First-principles data

At the vdW-DF-cx level, a neutral H vacancy (site 1 of 2) in Y2H2BrI3 (P3m1) (32-atom cell) shows a net spin moment of the cell of 1 μB and a largest spin moment on one atom of 0.256 μB.
At the PBEsol level, a neutral F interstitial in SrSiO3 (Pm-3m) (40-atom cell) shows a net spin moment of the cell of 1 μB and a largest spin moment on one atom of 0.426 μB.
According to PBEsol, a Nb atom occupying a Ga lattice site (Nb$_{\mathrm{Ga}}$) in 3R-copper gallium oxide (with 25% niobium) (remark: doubtful: the moment doesn't fit the electron count, so bands are partly filled on this k-mesh) has a net spin moment of the cell of 1.44 μB and a largest spin moment on one atom of 0.702 μB.
At the HSE06 level, a neutral Cu interstitial in Y6VO12 (R-3) (38-atom cell) shows a net spin moment of the cell of 1 μB and a largest spin moment on one atom of 0.719 μB.
At the PBEsol level, a neutral Cu-on-Ag antisite (Cu$_{\mathrm{Ag}}$) in AgCuAsO$_4$ (I$\bar{4}$, no. 82) (periodic cell with 28 atoms) (remark: doubtful: the moment doesn't fit the electron count, so bands are partly filled on this k-mesh) shows a net spin moment of the cell of 3.778 μB and a largest spin moment on one atom of 0.489 μB.
According to r2SCAN, a neutral Li vacancy (V$_{\mathrm{Li}}$) (next to 4 Li and 4 Mg) in Li$_2$MgSi (F$\bar{4}$3m, no. 216) (periodic cell with 64 atoms) (remark: doubtful) has a net spin moment of the cell of 1 μB.
According to PBEsol, a Zn atom occupying a Si lattice site (Zn$_{\mathrm{Si}}$) in pyrite-type SiN$_2$ (substituted fraction x = 1/16) (remark: doubtful: the moment doesn't fit the electron count, so bands are partly filled on this k-mesh) has a net spin moment of the cell of 1.109 μB and a largest spin moment on one atom of 0.123 μB.
At the optB88-vdW level, Ru substituting for V in α-V2O5 (Pmmn) (1 in 8) shows a net spin moment of the cell of 1 μB and a largest spin moment on one atom of 0.498 μB.